MS-PBEl predicts that a neutral Y vacancy (14-fold site) in Y$_{3}$AlN in #63 (cell size N$_{atoms}$ = 30) has a DOS within ~0.4 eV of E$_{F}$ of 0.673 states/eV per atom.
DFT (PBEsol) predicts that MnFe$_{2}$Co$_{3}$ in #65 has a DOS within ~0.2 eV of E$_{F}$ of 1.230 states/eV per atom, a spin polarization near E$_{F}$ of -13.43 %, a modulus of rigidity (Hill average) of 95.20 GPa, a VRH Young's modulus of 246.2 GPa, a maximum atom-resolved spin moment of 2.567 Bohr magnetons and a Voigt-Reuss-Hill Poisson ratio ν$_{VRH}$ of 0.293.
r2SCAN+D3(BJ) gives Al incorporated on the Mg sublattice in CaMgCu in #57 (1 out of 8) a substitution energy E$_{sub}$ of -0.5 eV.
DFT (PBEsol) gives Mg$_{3}$Y$_{3}$Au$_{2}$Cu in #189 a volume of 22 Å^3/atom.